Computed values

Hf2TiSiO8 [I-4m2] was studied in GGA-PBE, where its harmonic mean of the directional hole effective masses equals 4.149 m_0. monoclinic SnGe₂Si₃N₈ [C2] (biaxially strained by +2% in the (001) plane, cell otherwise fixed) was studied in GGA-PBEsol (remark: doubtful), where its harmonic mean of the directional hole effective masses equals 1.415 m_0. Within GGA-PBE, rhombohedral Mg₂TiSiO₆ [R3] is found to have a harmonic mean of the directional hole effective masses of 1.668 m_0. tetragonal PbGeTi₂O₆ [I4mm] ((001) biaxial strain, ε = -1%) was studied in PBE+rVV10L, where its harmonic mean of the directional hole effective masses equals 0.854 m_0. Within optB86b-vdW, rhombohedral GaAlS₃ [R-3] is found to have a harmonic mean of the directional hole effective masses of 0.625 m_0. Within GGA-PBE, monoclinic Mg₃Be₃Zn₂S₈ [C2/m] is found to have a harmonic mean of the directional hole effective masses of 0.802 m_0. Within GGA-PBE, orthorhombic Pb₂SnTiO₆ [Amm2] (remark: doubtful) is found to have a harmonic mean of the directional hole effective masses of 0.721 m_0. HfZrO4 [Pmmn] (-0.5% uniaxial strain along [100]) was studied in DFT-LDA (remark: doubtful), where its harmonic mean of the directional hole effective masses equals 1.152 m_0.